DFT results

cesium zirconium fluoride (Cs2ZrF6) (space group P-3m1), (10-10) face, 10.7 Å thick / HSE06@PBE / valence band maximum below the vacuum level 9.03 eV
NiSi, (100) film, about 10 Å thick, with Ge for the outermost Si / PBEsol / electronic density of states near the Fermi level (within about 0.2 eV) 0.422 states/eV per atom
cadmium mercury zinc telluride (Cd3Hg2Zn2Te7) (space group R3m) / PBE+D3 (remark: doubtful: it includes the strain energy of another functional's geometry) / E_f -0.26 eV per atom
beta-H2CdO2, neutral point defect Cd_{i}, (0001) biaxial strain ε = +1% (indexed on the ordered crystal's axes), 45 atoms per cell, elemental reference states / PBE+D3(BJ) / E_f 2.09 eV
tin platinum sulfide (SnPtS4) (space group C2/m), 2D form, 2-layer / LDA / CBM effective mass 0.48 mₑ
MnFeNi2 intermetallic (space group I-4m2), (1 0 0) face, 3.5 Å thick / PBEsol (remark: not the ground state) / surface energy σ 2.31 J m-2
orthorhombic CuTe, 2D form, layer number N = 1 / r²SCAN+D3(BJ) / electronic density of states near the Fermi level (within about 0.2 eV) 0.332 states/eV per atom
TiSnSe2Te2 (space group Pm), 2D form, layer number N = 1 / r²SCAN+D3(BJ) / electronic density of states near the Fermi level (within about 0.2 eV) 0.189 states/eV per atom
CsTlClBr(1 1 0) slab (space group P4mm), 3.4 Å thick / PBE / computed min. direct gap 3.196 eV
LaScTaNbO8 (space group Cm) / r2SCAN (remark: doubtful: it includes the strain energy of another functional's geometry) / enthalpy of mixing ΔH_mix from the Cm end members LaScTa2O8 and LaScNb2O8 0.488 meV per atom
MgZn4S4O (space group Imm2) / r2SCAN / V/N 18.0 Å³/atom
In2Ga4As5Sb (space group Cm) / PBEsol / E_f -0.20 eV per atom
ZnAl2 intermetallic (space group P-3m1) / PBEsol / lattice parameter a 2.841 Å / c 13.37 Å
Ge2PbC3 (space group P3m1), neutral point defect V_{C} (site 2 of 3), 24-atom supercell, referenced to the pure elements / MACE-MPA-0 (machine-learned potential) (remark: doubtful: it relaxed to a cell whose proportions differ from the given one's by over 8%) / E_f -1.39 eV
ordered Mg0.5Zn0.5Te(11-20) slab (space group R3m), 8.8 Å thick / PBE0@PBE / E_vac − E_CBM 2.77 eV
scandium gallium aluminum oxide (Sc2GaAlO6) (space group R3), point defect Ge_{Ga}, sublattice concentration 1/4 / PBE / lattice parameter a 5.170 Å / c 13.93 Å / mean distance between the dopant and its 6 nearest neighbours 2.099 Å / relative change in volume per atom 0.878 %
sodium silicide (NaSi2) (space group P4132) / PBEsol / V/N 21.4 Å³/atom
PbSnO2 (space group P21/m), sheet, 1 layer / PBEsol / E_vac − E_CBM 2.02 eV
Al (space group Fm-3m), neutral H interstitial, 27-atom cell / PBE / greatest distance moved by any host atom 0.105 Å
hafnium aluminum germanide (Hf8AlGe3) (space group P422) / TPSS / computed bandgap energy 0.00 eV
ordered In0.5Ga0.5Sb(11-20) slab (space group P3m1), 6.7 Å thick / PET-OMAD-S (machine-learned potential) / surface energy σ 0.41 J m-2
Ga2SeS (space group P-3m1) / PET-OMat-S+D3(BJ) (machine-learned potential) / V/N 23.0 Å³/atom
MgCd2ZnS4 (space group P3m1), neutral Mg vacancy, 32-atom cell, from the pure elements / AM05 (remark: doubtful: it includes the strain energy of another functional's geometry) / E_f 5.52 eV
ordered ZnS0.6Te0.4 (space group C2), neutral point defect V_{Te}, 40-atom supercell, referenced to the pure elements / AM05 (remark: doubtful: it includes the strain energy of another functional's geometry) / E_f 2.77 eV